At the Boltzmann equation in r2SCAN+D4 level, As1 Ga1 Se1 Si1 [P-6m2] (temperature: 300) shows a κ_l,avg (300 K, phonon BTE, r2SCAN) of 36.21 W/(m K), a κ_lat along the lowest-conductivity axis (T = 300 K, BTE, r²SCAN) of 1.17 W/(m K), a lattice thermal conductivity anisotropy κ_max/κ_min at 300 K (dispersion-corrected r2SCAN) of 46.0, a mean fractional phonon linewidth ⟨Γ/ω⟩ at T = 300 K from vdW-corrected r²SCAN of 0.5 % and a ratio of coherence conductivity κ_c to total lattice thermal conductivity κ_L at 300 K (BTE with the r2SCAN functional) of 0.10 %. According to Boltzmann equation in r2SCAN, Ag2AuGe2Si3P6 [I-42m] (temperature: 300) has a κ_l,avg (300 K, phonon BTE, r2SCAN) of 0.74 W/(m K), a κ_lat along the lowest-conductivity axis (T = 300 K, BTE, r²SCAN) of 0.74 W/(m K), a κ_L anisotropy (max/min) at 300 K from the r²SCAN phonon BTE of 1.02, a ⟨Γ/ω⟩ (phonon BTE, r2SCAN, 300 K) of 4.62 % and a ratio of coherence conductivity κ_c to total lattice thermal conductivity κ_L at 300 K (BTE with the r2SCAN functional) of 30.93 %. At the Boltzmann equation in r2SCAN+rVV10 level, Mo1 P6 Si2 W1 [P-3m1] (temperature: 300) shows a κ_l,avg (300 K, phonon BTE, r2SCAN) of 50.52 W/(m K), a mean fractional phonon linewidth ⟨Γ/ω⟩ at T = 300 K from vdW-corrected r²SCAN of 0.2 % and a ratio of coherence conductivity κ_c to total lattice thermal conductivity κ_L at 300 K (BTE with the r2SCAN functional) of 0.00 %. At the Boltzmann equation in r2SCAN level, In1 O6 Sb1 Sn1 [P42nm] (temperature: 300) shows a κ_l,avg (300 K, phonon BTE, r2SCAN) of 28.01 W/(m K), a κ_lat along the lowest-conductivity axis (T = 300 K, r²SCAN) of 25.7 W/(m K), a κ_L anisotropy (max/min) at 300 K from the r²SCAN phonon BTE of 1.26, a ⟨Γ/ω⟩ (phonon BTE, r2SCAN, 300 K) of 0.84 % and a ratio of coherence conductivity κ_c to total lattice thermal conductivity κ_L at 300 K (BTE with the r2SCAN functional) of 1.26 %. According to Boltzmann equation in r2SCAN+rVV10, Cd2 Ra1 Sb2 [Pnma] (temperature: 300) has a κ_l,avg (300 K, phonon BTE, r2SCAN) of 0.82 W/(m K), a κ_lat along the lowest-conductivity axis (T = 300 K, BTE, r²SCAN) of 0.59 W/(m K), a κ_L anisotropy (max/min) at 300 K from the r²SCAN phonon BTE of 1.98, a ⟨Γ/ω⟩ (phonon BTE, r2SCAN, 300 K) of 3.23 % and a ratio of coherence conductivity κ_c to total lattice thermal conductivity κ_L at 300 K (BTE with the r2SCAN functional) of 14.46 %. According to Boltzmann equation in r2SCAN, Al9 Bi2 Ca1 Sb7 Te1 [R3m] (temperature: 300) has a κ_l,avg (300 K, phonon BTE, r2SCAN) of 12.75 W/(m K), a κ_lat along the lowest-conductivity axis (T = 300 K, r²SCAN) of 4.20 W/(m K), a r2SCAN anisotropy ratio (max/min) of the lattice thermal conductivity κ_L at 300 K of 4.1, a mode-averaged phonon linewidth normalized by frequency at 300 K with the r2SCAN meta-GGA of 0.3 % and a ratio of coherence conductivity κ_c to total lattice thermal conductivity κ_L at 300 K (BTE with the r2SCAN functional) of 1.08 %. According to Boltzmann equation in r2SCAN+rVV10, Ge2 Te3 [R-3] (temperature: 300) has a κ_l,avg (300 K, phonon BTE, r2SCAN) of 0.50 W/(m K), a ⟨Γ/ω⟩ (phonon BTE, r2SCAN, 300 K) of 3.74 % and a ratio of coherence conductivity κ_c to total lattice thermal conductivity κ_L at 300 K (BTE with the r2SCAN functional) of 19.83 %. According to Boltzmann equation in r2SCAN, Nb1 Ra1 Se4 Ta1 [Pbcm] (temperature: 300) has a κ_l,avg (300 K, phonon BTE, r2SCAN) of 2.88 W/(m K), a κ_lat along the lowest-conductivity axis (T = 300 K, BTE, r²SCAN) of 1.76 W/(m K), a κ_L anisotropy (max/min) at 300 K from the r²SCAN phonon BTE of 2.08, a ⟨Γ/ω⟩ (phonon BTE, r2SCAN, 300 K) of 0.80 % and a ratio of coherence conductivity κ_c to total lattice thermal conductivity κ_L at 300 K (BTE with the r2SCAN functional) of 2.28 %. According to Boltzmann equation in r2SCAN+rVV10, La1 Se1 Te1 Tl1 [F-43m] (temperature: 300) has a κ_l,avg (300 K, phonon BTE, r2SCAN) of 0.90 W/(m K), a κ_lat along the lowest-conductivity axis (T = 300 K, BTE, r²SCAN) of 0.90 W/(m K), a κ_L anisotropy (max/min) at 300 K from the r²SCAN phonon BTE of 1.00, a ⟨Γ/ω⟩ (phonon BTE, r2SCAN, 300 K) of 2.92 % and a ratio of coherence conductivity κ_c to total lattice thermal conductivity κ_L at 300 K (BTE with the r2SCAN functional) of 13.53 %. According to Boltzmann equation in r2SCAN+rVV10, Cs2RbAg2GaS4 [P21/c] (temperature: 300) has a κ_l,avg (300 K, phonon BTE, r2SCAN) of 0.29 W/(m K), a κ_lat along the lowest-conductivity axis (T = 300 K, BTE, r²SCAN) of 0.24 W/(m K), a κ_L anisotropy (max/min) at 300 K from the r²SCAN phonon BTE of 1.31, a mean fractional phonon linewidth ⟨Γ/ω⟩ at T = 300 K from vdW-corrected r²SCAN of 6.3 % and a wave-like tunneling fraction of the lattice thermal conductivity at 300 K from r2SCAN with van der Waals corrections of 55 %. At the Boltzmann equation in r2SCAN level, Li3Sr2NbP4 [P-3m1] (temperature: 300) shows a κ_l,avg (300 K, phonon BTE, r2SCAN) of 3.47 W/(m K), a κ_lat along the lowest-conductivity axis (T = 300 K, BTE, r²SCAN) of 3.15 W/(m K), a κ_L anisotropy (max/min) at 300 K from the r²SCAN phonon BTE of 1.30, a ⟨Γ/ω⟩ (phonon BTE, r2SCAN, 300 K) of 1.70 % and a ratio of coherence conductivity κ_c to total lattice thermal conductivity κ_L at 300 K (BTE with the r2SCAN functional) of 4.67 %. At the Boltzmann equation in r2SCAN level, aluminium arsenate (AlAsO4) [Cmmm] (temperature: 300, grain: 20) shows a κ_l,avg (300 K, phonon BTE, r2SCAN) of 49.84 W/(m K), a κ_lat along the lowest-conductivity axis (T = 300 K, BTE, r²SCAN) of 26.77 W/(m K), a κ_L anisotropy (max/min) at 300 K from the r²SCAN phonon BTE of 2.55, a ⟨Γ/ω⟩ (phonon BTE, r2SCAN, 300 K) of 0.80 %, a ratio of coherence conductivity κ_c to total lattice thermal conductivity κ_L at 300 K (BTE with the r2SCAN functional) of 0.69 % and a r2SCAN orientationally averaged lattice thermal conductivity κ_lat for 20 nm grains at 300 K of 14.4 W/(m K). At the Boltzmann equation in r2SCAN level, Cu2SiTe3 [Cc] (temperature: 300) shows a κ_l,avg (300 K, phonon BTE, r2SCAN) of 6.38 W/(m K), a κ_lat along the lowest-conductivity axis (T = 300 K, BTE, r²SCAN) of 6.18 W/(m K), a κ_L anisotropy (max/min) at 300 K from the r²SCAN phonon BTE of 1.09 and a ⟨Γ/ω⟩ (phonon BTE, r2SCAN, 300 K) of 1.31 %. At the Boltzmann equation in r2SCAN level, CuAu-ordered GaAlN2 [P-4m2] (temperature: 300) shows a κ_l,avg (300 K, phonon BTE, r2SCAN) of 145.26 W/(m K), a κ_lat along the lowest-conductivity axis (T = 300 K, r²SCAN) of 119 W/(m K), a κ_L anisotropy (max/min) at 300 K from the r²SCAN phonon BTE of 1.34, a ⟨Γ/ω⟩ (phonon BTE, r2SCAN, 300 K) of 0.30 % and a ratio of coherence conductivity κ_c to total lattice thermal conductivity κ_L at 300 K (BTE with the r2SCAN functional) of 0.00 %. At the Boltzmann equation in r2SCAN level, Al1 Ga1 P2 [P-4m2] (temperature: 300, grain: 20) shows a κ_l,avg (300 K, phonon BTE, r2SCAN) of 52.27 W/(m K), a κ_lat along the lowest-conductivity axis (T = 300 K, BTE, r²SCAN) of 42.55 W/(m K), a κ_L anisotropy (max/min) at 300 K from the r²SCAN phonon BTE of 1.34, a ⟨Γ/ω⟩ (phonon BTE, r2SCAN, 300 K) of 0.44 %, a ratio of coherence conductivity κ_c to total lattice thermal conductivity κ_L at 300 K (BTE with the r2SCAN functional) of 0.12 % and a r2SCAN orientationally averaged lattice thermal conductivity κ_lat for 20 nm grains at 300 K of 7.5 W/(m K). At the Boltzmann equation in r2SCAN+rVV10 level, Mg1 Se2 Zn1 [R3m] (temperature: 300) shows a κ_l,avg (300 K, phonon BTE, r2SCAN) of 12.11 W/(m K), a smallest principal value of the lattice thermal conductivity tensor at 300 K from r²SCAN with van der Waals interactions of 10.22 W/(m K), a lattice thermal conductivity anisotropy κ_max/κ_min at 300 K (dispersion-corrected r2SCAN) of 1.3 and a mean fractional phonon linewidth ⟨Γ/ω⟩ at T = 300 K from vdW-corrected r²SCAN of 0.9 %. At the Boltzmann equation in r2SCAN+rVV10 level, Hf1 S6 Ti1 [Pm] (temperature: 300) shows a κ_l,avg (300 K, phonon BTE, r2SCAN) of 7.60 W/(m K), a smallest principal value of the lattice thermal conductivity tensor at 300 K from r²SCAN with van der Waals interactions of 1.32 W/(m K), a κ_L anisotropy (max/min) at 300 K from the r²SCAN phonon BTE of 10.49, a mean fractional phonon linewidth ⟨Γ/ω⟩ at T = 300 K from vdW-corrected r²SCAN of 2.5 % and a ratio of coherence conductivity κ_c to total lattice thermal conductivity κ_L at 300 K (BTE with the r2SCAN functional) of 2.19 %. At the Boltzmann equation in r2SCAN+rVV10 level, Cd3 Hg1 Te4 [P-43m] (temperature: 300) shows a κ_l,avg (300 K, phonon BTE, r2SCAN) of 1.22 W/(m K), a κ_lat along the lowest-conductivity axis (T = 300 K, BTE, r²SCAN) of 1.22 W/(m K), a κ_L anisotropy (max/min) at 300 K from the r²SCAN phonon BTE of 1.00, a mean fractional phonon linewidth ⟨Γ/ω⟩ at T = 300 K from vdW-corrected r²SCAN of 4.1 % and a ratio of coherence conductivity κ_c to total lattice thermal conductivity κ_L at 300 K (BTE with the r2SCAN functional) of 7.98 %. At the Boltzmann equation in r2SCAN level, zinc germanium nitride (ZnGeN2) [P-4m2] (temperature: 300, grain: 20) shows a κ_l,avg (300 K, phonon BTE, r2SCAN) of 73.29 W/(m K), a κ_lat along the lowest-conductivity axis (T = 300 K, BTE, r²SCAN) of 63.48 W/(m K), a κ_L anisotropy (max/min) at 300 K from the r²SCAN phonon BTE of 1.23, a ⟨Γ/ω⟩ (phonon BTE, r2SCAN, 300 K) of 0.42 %, a ratio of coherence conductivity κ_c to total lattice thermal conductivity κ_L at 300 K (BTE with the r2SCAN functional) of 0.31 % and a r2SCAN orientationally averaged lattice thermal conductivity κ_lat for 20 nm grains at 300 K of 12.4 W/(m K). At the Boltzmann equation in r2SCAN+rVV10 level, La1 Pt1 Rh3 Sb1 Te3 Y3 [Amm2] (temperature: 300) shows a κ_l,avg (300 K, phonon BTE, r2SCAN) of 1.81 W/(m K), a κ_lat along the lowest-conductivity axis (T = 300 K, BTE, r²SCAN) of 1.54 W/(m K), a κ_L anisotropy (max/min) at 300 K from the r²SCAN phonon BTE of 1.44, a ⟨Γ/ω⟩ (phonon BTE, r2SCAN, 300 K) of 1.32 % and a ratio of coherence conductivity κ_c to total lattice thermal conductivity κ_L at 300 K (BTE with the r2SCAN functional) of 7.92 %. According to Boltzmann equation in r2SCAN+rVV10, copper tungsten selenide (Cu2WSe4) [I-42m] (temperature: 300) has a κ_l,avg (300 K, phonon BTE, r2SCAN) of 4.62 W/(m K), a κ_lat along the lowest-conductivity axis (T = 300 K, BTE, r²SCAN) of 1.37 W/(m K), a κ_L anisotropy (max/min) at 300 K from the r²SCAN phonon BTE of 4.56, a ⟨Γ/ω⟩ (phonon BTE, r2SCAN, 300 K) of 1.09 % and a ratio of coherence conductivity κ_c to total lattice thermal conductivity κ_L at 300 K (BTE with the r2SCAN functional) of 1.31 %. At the Boltzmann equation in r2SCAN+rVV10 level, Cd4Sb3As [P21] (temperature: 300) shows a κ_l,avg (300 K, phonon BTE, r2SCAN) of 0.89 W/(m K), a κ_lat along the lowest-conductivity axis (T = 300 K, BTE, r²SCAN) of 0.76 W/(m K), a κ_L anisotropy (max/min) at 300 K from the r²SCAN phonon BTE of 1.43, a ⟨Γ/ω⟩ (phonon BTE, r2SCAN, 300 K) of 4.70 % and a ratio of coherence conductivity κ_c to total lattice thermal conductivity κ_L at 300 K (BTE with the r2SCAN functional) of 16.00 %. According to Boltzmann equation in r2SCAN+rVV10, Ir1 Rh3 S6 [P-1] (temperature: 300) has a κ_l,avg (300 K, phonon BTE, r2SCAN) of 21.18 W/(m K), a κ_lat along the lowest-conductivity axis (T = 300 K, BTE, r²SCAN) of 17.47 W/(m K), a κ_L anisotropy (max/min) at 300 K from the r²SCAN phonon BTE of 1.41, a ⟨Γ/ω⟩ (phonon BTE, r2SCAN, 300 K) of 0.36 % and a ratio of coherence conductivity κ_c to total lattice thermal conductivity κ_L at 300 K (BTE with the r2SCAN functional) of 0.69 %. At the Boltzmann equation in r2SCAN level, wurtzite beryllium telluride [P63mc] (temperature: 300) shows a κ_l,avg (300 K, phonon BTE, r2SCAN) of 60.28 W/(m K), a κ_lat along the lowest-conductivity axis (T = 300 K, r²SCAN) of 58.2 W/(m K), a κ_L anisotropy (max/min) at 300 K from the r²SCAN phonon BTE of 1.05, a ⟨Γ/ω⟩ (phonon BTE, r2SCAN, 300 K) of 0.25 % and a ratio of coherence conductivity κ_c to total lattice thermal conductivity κ_L at 300 K (BTE with the r2SCAN functional) of 0.04 %.